Calculated properties

compound	case	theory	remark	result
CH4 adsorbed on the mixed aluminum/cobalt-terminated (110) face of CoAl already covered with 4.4 AlCl species per square nanometer	surface cell area 0.91 nm²	rev-vdW-DF2	this method missed its lab check on clean surfaces; the program warned about an electronic state	adsorption energy (negative if bound) -0.22 eV; change in adsorption energy from the clean surface (positive if weaker) -0.10 eV
N2 on CH3-terminated Si(111), all top-layer Si dangling bonds capped by CH3	molecularly adsorbed at 0.87 per nm²	ωB97M-V//r²SCAN+rVV10	not checked against measurements	adsorption energy (negative if bound) -0.09 eV
atomic Cl adsorbed on Si-terminated tetragonal WSi2(112) precovered with 4.8 CH3 per nm²	surface cell area 1.24 nm²	RPBE//rev-vdW-DF2	the same calculation in rev-vdW-DF2 missed its lab check on clean surfaces	adsorption energy (negative if bound) -2.23 eV; change in adsorption energy from the clean surface (positive if weaker) 1.26 eV
CH3CHO* on Ir(100)	-	optB88-vdW//rev-vdW-DF2	the same calculation in rev-vdW-DF2 missed its lab check; some starts fell apart, so it may be short-lived	adsorption energy (negative if bound) -1.16 eV; formation energy (against CH4(g), H2O(g) and H2(g)) 1.33 eV
F_ad on Pt(111)	-	RPBE//rev-vdW-DF2	the same calculation in rev-vdW-DF2 missed its lab check	adsorption energy (negative if bound) -2.67 eV; formation energy (against HF(g) and H2(g)) 1.01 eV
AlMe2(OiPr) adsorbed on θ-TaN(0001), with a full layer of NH in the places of the next N	molecularly adsorbed at 1.12 per nm²	r²SCAN+rVV10	not checked against measurements; an idealized termination; counts from the monomer, though the vapour can be largely dimers	adsorption energy (negative if bound) -1.27 eV
hexafluoroacetylacetone (enol) adsorbed on amorphous Al2O3 with 7.2 F per nm²	coverage 0.90 per nm², intact	HSE06-D3//r²SCAN+rVV10	not checked against measurements; one small patch, and a learned potential made the glass; the surface is metastable, as it has a lower form	adsorption energy (negative if bound) -1.29 eV
Ru(Me-amd)2(CO)2 adsorbed on Al-terminated RuAl(100) precovered with 13.6 H per nm²	1.61 nm² cell, Me-amd: N,N'-dimethylacetamidinate	rev-vdW-DF2	this method missed its lab check on clean surfaces	adsorption energy (negative if bound) -3.53 eV; change in adsorption energy from the clean surface (positive if weaker) -1.34 eV